HSE06@PBE run on monoclinic ordered Ge₀.₅Sn₂.₅N₄ in Pm, monoclinic finished: calculated band gap E_g = 1.41 eV